| compound | case | theory | center-to-ligand d_min(Sc–N) [Å] | longest centre–ligand distance r_max(Sc–N) [Å] | Sc-O internuclear distance [Å] | θ(N–Sc–N) [degrees] | smallest N–Sc–O bond angle [degrees] | widest N–Sc–O angle [degrees] |
|---|---|---|---|---|---|---|---|---|
| gaseous Sc(NEtMe)2(OH) | name: bis(ethylmethylamido)(hydroxo)scandium | ωB97X-D3(BJ) | 1.991 | 2.007 | 1.894 | 118 | 116 | 126 |